{"compound": "TiO2 in its rutile form", "system": "(100) film at -2% biaxial strain, space group Pnnm", "method": "r2SCAN+rVV10", "remark": "not checked against measurements", "mean Ti–X distance (X = bonded atom) [Å]": 1.943, "minimum bond length around Ti [Å]": 1.929, "Ti effective coordination number": 6, "maximum atomic displacement of Ti relative to its ideal position [Å]": 0.00, "maximum atomic displacement of O relative to its ideal position [Å]": 0.08}
{"compound": "rutile TiO2 with 2 Sc for Ti and 1 O vacancy in 8 formula units", "system": "lowest arrangement found, (101) film clamped to the lattice of IrO2, space group P1", "method": "r2SCAN+rVV10", "remark": "not checked against measurements", "mean Ti–X distance (X = bonded atom) [Å]": 1.904, "minimum bond length around Ti [Å]": 1.760, "Ti effective coordination number": 5.2, "maximum atomic displacement of Ti relative to its ideal position [Å]": 0.39, "mean Sc–X distance (X = bonded atom) [Å]": 2.083, "minimum bond length around Sc [Å]": 2.047}
{"compound": "anatase TiO2 with 5 Ti replaced by Hf in a supercell of 8 formula units", "system": "SG P2, 1 SQS cell, unstressed", "method": "r2SCAN+rVV10", "remark": "not checked against measurements", "mean Ti–X distance (X = bonded atom) [Å]": 1.966, "minimum bond length around Ti [Å]": 1.924, "Ti effective coordination number": 5.9, "maximum atomic displacement of Ti relative to its ideal position [Å]": 0.05, "mean Hf–X distance (X = bonded atom) [Å]": 2.064, "minimum bond length around Hf [Å]": 2.016}
{"compound": "coherent rutile TiO2/ZrO2 multilayer with periodic (001) stacking", "system": "alternating 2 and 2 cation layers, stress-free, space group I-4", "method": "r2SCAN+rVV10", "remark": "not checked against measurements", "mean Ti–X distance (X = bonded atom) [Å]": 1.963, "minimum bond length around Ti [Å]": 1.903, "Ti effective coordination number": 5.8, "maximum atomic displacement of Ti relative to its ideal position [Å]": 0.10, "mean Zr–X distance (X = bonded atom) [Å]": 2.089, "minimum bond length around Zr [Å]": 2.069}